Q: What does PBEsol+DMFT give for the (11-20) surface of BaRhZn2 (R3m) (4.4 Å film)?
A: The largest long-lived d-shell local moment in the paramagnetic state is 0.024 Bohr magnetons, the largest instantaneous d-shell moment m_inst is 0.874 Bohr magnetons and the ratio of the quasiparticle effective mass to the band mass is 1.019.

Q: What does PBEsol+DMFT give for Al₆Ga₂Co (001) (Immm) (12.4 Å slab)?
A: The largest long-lived d-shell local moment in the paramagnetic state is 0.051 Bohr magnetons, the largest instantaneous d-shell moment m_inst is 1.288 Bohr magnetons and the ratio of the quasiparticle effective mass to the band mass is 1.042.

Task: estimate the PBEsol+DMFT result for B substituting for C in TiMnGaC (P-6m2) (1 in 8).
Answer: largest long-lived d-shell local moment in the paramagnetic state 1.182 Bohr magnetons and largest instantaneous d-shell moment m_inst 2.253 Bohr magnetons

Q: What does PBEsol+DMFT give for ZrCo₂Si₂ (I4/mmm)?
A: The largest long-lived d-shell local moment in the paramagnetic state is 0.116 Bohr magnetons and the largest instantaneous d-shell moment m_inst is 1.355 Bohr magnetons.

Q: What does PBEsol+DMFT give for As(P) in Rh₂CaP₂ (I4/mmm) (25% As doping)?
A: The largest long-lived d-shell local moment in the paramagnetic state is 0.080 Bohr magnetons and the largest instantaneous d-shell moment m_inst is 1.167 Bohr magnetons.

Task: estimate the PBEsol+DMFT result for Ni₄Rh₅ (001) (I4/mmm) (3.6 Å slab).
Answer: largest long-lived d-shell local moment in the paramagnetic state 0.461 Bohr magnetons, largest instantaneous d-shell moment m_inst 1.293 Bohr magnetons and ratio of the quasiparticle effective mass to the band mass 1.869

Q: What does PBEsol+DMFT give for Pt(Rh) (site 2 of 3) in Rh₅FeMg₄ (P4/mmm) (20% Pt doping)?
A: The largest long-lived d-shell local moment in the paramagnetic state is 2.821 Bohr magnetons and the largest instantaneous d-shell moment m_inst is 2.965 Bohr magnetons.

Q: What does PBEsol+DMFT give for ScNi2Pt2Au (Imm2)?
A: The largest long-lived d-shell local moment in the paramagnetic state is 0.230 Bohr magnetons, the largest instantaneous d-shell moment m_inst is 1.033 Bohr magnetons and the ratio of the quasiparticle effective mass to the band mass is 1.571.

Task: estimate the PBEsol+DMFT result for VZr₂N₂ (110) (C2/m) (8.2 Å slab).
Answer: largest long-lived d-shell local moment in the paramagnetic state 0.283 Bohr magnetons, largest instantaneous d-shell moment m_inst 1.794 Bohr magnetons and ratio of the quasiparticle effective mass to the band mass 1.152

Task: estimate the PBEsol+DMFT result for Ti(Si) in zinc metasilicate ilmenite (substituted fraction x = 1/8).
Answer: largest long-lived d-shell local moment in the paramagnetic state 0.000 Bohr magnetons and largest instantaneous d-shell moment m_inst 1.161 Bohr magnetons

Q: What does PBEsol+DMFT give for CrLa₃BeS₇ (P6₃) (remark: not the ground state)?
A: The largest long-lived d-shell local moment in the paramagnetic state is 3.069 Bohr magnetons and the largest instantaneous d-shell moment m_inst is 3.294 Bohr magnetons.

Task: estimate the PBEsol+DMFT result for Fe(Cu) in copper(II) metasilicate (Pmma) (substituted fraction x = 1/8) (remark: not the ground state).
Answer: largest long-lived d-shell local moment in the paramagnetic state 3.819 Bohr magnetons and largest instantaneous d-shell moment m_inst 3.842 Bohr magnetons

Task: estimate the PBEsol+DMFT result for Mn(Cd) (site 1 of 3) in Cd₅MgTe₆ (R3) (substituted fraction x = 1/10).
Answer: largest long-lived d-shell local moment in the paramagnetic state 4.825 Bohr magnetons and largest instantaneous d-shell moment m_inst 4.843 Bohr magnetons

Q: What does PBEsol+DMFT give for Sb(Nb) in C15 Co₂Nb (substituted fraction x = 1/8)?
A: The largest long-lived d-shell local moment in the paramagnetic state is 0.274 Bohr magnetons and the largest instantaneous d-shell moment m_inst is 1.752 Bohr magnetons.

Task: estimate the PBEsol+DMFT result for a neutral V-on-W antisite (site 2 of 2) in V2W3N5 (P-6m2) (40-atom cell).
Answer: largest long-lived d-shell local moment in the paramagnetic state 0.448 Bohr magnetons and largest instantaneous d-shell moment m_inst 1.830 Bohr magnetons

Task: estimate the PBEsol+DMFT result for Cr₂CoTe₄ (C2/m).
Answer: largest long-lived d-shell local moment in the paramagnetic state 3.411 Bohr magnetons and largest instantaneous d-shell moment m_inst 3.629 Bohr magnetons

Q: What does PBEsol+DMFT give for Sn₂Mn₃ (101̄1) (R3̄m) (4.5 Å slab) (remark: not the ground state)?
A: The largest long-lived d-shell local moment in the paramagnetic state is 2.371 Bohr magnetons and the largest instantaneous d-shell moment m_inst is 2.934 Bohr magnetons.

Q: What does PBEsol+DMFT give for MnScSi (P4/nmm)?
A: The largest long-lived d-shell local moment in the paramagnetic state is 1.865 Bohr magnetons and the largest instantaneous d-shell moment m_inst is 2.561 Bohr magnetons.

Task: estimate the PBEsol+DMFT result for F(O) (site 2 of 2) in a sheet of dichlorodioxomolybdenum(VI) (substituted fraction x = 1/8).
Answer: largest long-lived d-shell local moment in the paramagnetic state 0.365 Bohr magnetons and largest instantaneous d-shell moment m_inst 1.617 Bohr magnetons

Q: What does PBEsol+DMFT give for Ti(V) in bcc vanadium metal (12.5% Ti doping)?
A: The largest long-lived d-shell local moment in the paramagnetic state is 0.458 Bohr magnetons and the largest instantaneous d-shell moment m_inst is 1.972 Bohr magnetons.

Task: estimate the PBEsol+DMFT result for Mn(Ta) in Al₂Ta (Pnma) (substituted fraction x = 1/8).
Answer: largest long-lived d-shell local moment in the paramagnetic state 2.733 Bohr magnetons and largest instantaneous d-shell moment m_inst 3.051 Bohr magnetons

Q: What does PBEsol+DMFT give for Bi(Se) (4-fold site) in TiCr₄Se₈ (P3̄m1) (substituted fraction x = 1/16)?
A: The largest long-lived d-shell local moment in the paramagnetic state is 3.352 Bohr magnetons and the largest instantaneous d-shell moment m_inst is 3.588 Bohr magnetons.

Q: What does PBEsol+DMFT give for Ni3In (P63/mmc)?
A: The largest long-lived d-shell local moment in the paramagnetic state is 0.176 Bohr magnetons and the largest instantaneous d-shell moment m_inst is 1.001 Bohr magnetons.

Task: estimate the PBEsol+DMFT result for CrRu2Sn (Fm-3m) (remark: not the ground state).
Answer: largest long-lived d-shell local moment in the paramagnetic state 2.691 Bohr magnetons and largest instantaneous d-shell moment m_inst 3.075 Bohr magnetons